Calculated properties

| compound | space group | functional | result |
|---|---|---|---|
| Pt3Ge2 | No. 164 | GGA-PBEsol | formation enthalpy -0.3 eV per atom |
| ThPt3Be | P4mm | GGA-PBEsol | modulus of rigidity 65 GPa; modulus of elasticity 175 GPa |